Q: What does LDA give for a neutral Si vacancy (site 6 of 8) in GeSi4C2 (Cm) (42-atom cell)?
A: The density of states N(E) averaged over approximately EF ± 0.4 eV is 0.184 states/eV per atom.

Q: What does MS-PBEl give for OsO2BrCl (No. 42) (remark: doubtful: the average over energy may be far from the value at the Fermi level itself, and can even change the other way)?
A: The density of states N(E) averaged over approximately EF ± 0.4 eV is 0.650 states/eV per atom.

Task: estimate the r²SCAN+SOC result for CV2 (No. 164).
Answer: density of states N(E) averaged over approximately EF ± 0.4 eV 0.530 states/eV per atom

Task: estimate the HSE06 result for nickel substituting for germanium (NiGe) in WGe2 (No. 139) (Ni doping level: 25%).
Answer: density of states N(E) averaged over approximately EF ± 0.4 eV 0.653 states/eV per atom

Q: What does HSE06 give for phosphorus substituting for nitrogen (PN) (4-fold site) in SrHf2N3 (No. 12) (1 of 15 replaced)?
A: The density of states N(E) averaged over approximately EF ± 0.4 eV is 0.225 states/eV per atom.

Q: What does LDA give for Mg3TiTa3N8 (No. 166)?
A: The density of states N(E) averaged over approximately EF ± 0.4 eV is 0.168 states/eV per atom.

Task: estimate the LDA result for sulfur substituting for oxygen (SO) (site 2 of 2) in CrO2 (No. 62) (S doping level: 12.5%).
Answer: density of states N(E) averaged over approximately EF ± 0.4 eV 0.422 states/eV per atom, spin polarization near EF 88.17 % and maximum site-projected spin moment 2.131 μ_B

Task: estimate the HSE06 result for boron substituting for selenium (BSe) (site 1 of 2) in Sc8As3PSe4 (No. 166) (1 of 8 replaced).
Answer: density of states N(E) averaged over approximately EF ± 0.4 eV 0.245 states/eV per atom

Q: What does r2SCAN give for Mo substituting for V in VZn7 (Fm-3m) (1 in 4) (remark: doubtful)?
A: The density of states N(E) averaged over approximately EF ± 0.4 eV is 0.315 states/eV per atom.

Task: estimate the LDA+SOC result for neutral plutonium on the aluminum site (PuAl) in PuAl3 (No. 221) (32-atom simulation cell) (remark: not the ground state).
Answer: density of states N(E) averaged over approximately EF ± 0.4 eV 1.501 states/eV per atom, total spin magnetic moment of the cell 37.75 μ_B, maximum site-projected spin moment 4.237 μ_B and max. abs. orbital moment on a single atom 2.388 μ_B

Task: estimate the HSE06 result for zirconium substituting for niobium (ZrNb) in Nb6RhAu (No. 200) (1 of 24 replaced).
Answer: density of states N(E) averaged over approximately EF ± 0.4 eV 0.700 states/eV per atom

Q: What does r²SCAN+SOC give for a neutral missing silver atom (VAg) in AuAgIn4 (No. 123) (24-atom simulation cell)?
A: The density of states N(E) averaged over approximately EF ± 0.4 eV is 0.355 states/eV per atom.

Task: estimate the r2SCAN result for PbCdSn2Te4 (Imma) (remark: doubtful).
Answer: density of states N(E) averaged over approximately EF ± 0.4 eV 0.141 states/eV per atom

Q: What does OFR2 give for fluorite-type PtSn2 (No. 225)?
A: The density of states N(E) averaged over approximately EF ± 0.4 eV is 0.358 states/eV per atom.

Q: What does r²SCAN-L give for Pd9CuZn2 (No. 123)?
A: The density of states N(E) averaged over approximately EF ± 0.4 eV is 0.845 states/eV per atom.

Task: estimate the PBEsol result for cadmium substituting for copper (Cd_Cu) in quadruple perovskite NaCu3V4O12 (1 of 6 replaced) (remark: doubtful: the cells may differ in a second way, such as a distortion that only some of them made, so their differences needn't come from the stated change).
Answer: density of states N(E) averaged over approximately EF ± 0.4 eV 0.316 states/eV per atom

Task: estimate the r²SCAN+rVV10 result for a neutral missing iron atom (VFe) (site 1 of 5) in Fe4Ni3 (No. 2) (28-atom simulation cell).
Answer: density of states N(E) averaged over approximately EF ± 0.4 eV 0.670 states/eV per atom, spin polarization near EF -58.57 %, total spin magnetic moment of the cell 51.62 μ_B and maximum site-projected spin moment 3.035 μ_B

Task: estimate the optPBE-vdW result for ScHfZnIn (No. 99).
Answer: density of states N(E) averaged over approximately EF ± 0.4 eV 0.800 states/eV per atom

Q: What does SCAN+rVV10 give for HfZrV4 (No. 216)?
A: The density of states N(E) averaged over approximately EF ± 0.4 eV is 1.846 states/eV per atom.

Task: estimate the r2SCAN result for ruthenium substituting for osmium (RuOs) in cubic BaOsO3 (1 of 7 replaced).
Answer: density of states N(E) averaged over approximately EF ± 0.4 eV 0.327 states/eV per atom, spin polarization near EF -29.07 %, total spin magnetic moment of the cell 13.21 μ_B and maximum site-projected spin moment 1.088 μ_B

Task: estimate the MGGAC result for nickel substituting for zinc (NiZn) in La2FeZnC (No. 123) (1 of 6 replaced) (remark: doubtful: the cells may be in different spin or electronic states, so their differences needn't come from the stated change).
Answer: density of states N(E) averaged over approximately EF ± 0.4 eV 0.727 states/eV per atom

Task: estimate the PBEsol result for a neutral Sn-on-Ca antisite in Ca2CoSn8 (P4/mmm) (33-atom cell).
Answer: density of states N(E) averaged over approximately EF ± 0.4 eV 0.457 states/eV per atom

Q: What does HSE06 give for MnIr3 (P-6m2)?
A: The density of states N(E) averaged over approximately EF ± 0.4 eV is 0.693 states/eV per atom.

Task: estimate the PBEsol result for a neutral Ti vacancy (site 2 of 5) in HfTi7C2N2 (Pmm2) (36-atom cell).
Answer: density of states N(E) averaged over approximately EF ± 0.4 eV 0.671 states/eV per atom